At the SG4 level, MoNi3 [Pmmm] shows a density of states N(E) averaged over approximately EF ± 0.2 eV of 1.049 states/eV per atom and an average Fermi velocity of 2.872 10⁵ m/s. At the rSCAN level, cubic AlScYIn [F4̄3m] shows a density of states N(E) averaged over approximately EF ± 0.2 eV of 0.454 states/eV per atom and an average Fermi velocity of 3.536 10⁵ m/s. At the HSE06 level, tetragonal AlGa₂AuAs₄ [I4̄2m] shows a density of states N(E) averaged over approximately EF ± 0.2 eV of 0.353 states/eV per atom, an elastic stiffness c11 of 61.17 GPa, an elastic stiffness c12 of 82.60 GPa, an elastic stiffness c13 of 61.90 GPa, an elastic stiffness c33 of 112.0 GPa and an elastic stiffness c44 of 26.65 GPa. At the MS0 level, tetragonal Sn₂AgMgSr [I4̄m2] shows a density of states N(E) averaged over approximately EF ± 0.2 eV of 0.217 states/eV per atom. According to r²SCAN, tetragonal Zn₂Ag₂Y [I4/mmm] (under biaxial strain of +2.4% in the (110) plane) has a density of states N(E) averaged over approximately EF ± 0.2 eV of 0.502 states/eV per atom, a total energy per atom referenced to zero strain of 10.37 meV/atom and a mean biaxial stress (tension positive) of 3.523 GPa. At the r²SCAN+D3(BJ) level, monoclinic TiZrTe₄ [C2/m] (-1.2% strain applied along the [100] axis) shows a density of states N(E) averaged over approximately EF ± 0.2 eV of 0.321 states/eV per atom, a total energy per atom referenced to zero strain of 0.491 meV/atom and a stress along the uniaxial loading direction (positive for tension) of -0.482 GPa. At the mBEEF level, cubic TaSnF₆ [Fm3̄m] (in the FeTaF₆ lattice) shows a density of states N(E) averaged over approximately EF ± 0.2 eV of 1.578 states/eV per atom. According to HSE06, tetragonal NiIr₂Ta [P4/mmm] has a density of states N(E) averaged over approximately EF ± 0.2 eV of 0.628 states/eV per atom, an average Fermi velocity of 3.594 10⁵ m/s, an isotropic shear modulus μ (Hill approximation) of 153.8 GPa, a VRH-averaged elastic modulus E of 396.9 GPa, an elastic stiffness c11 of 456.6 GPa and an elastic stiffness c12 of 236.6 GPa.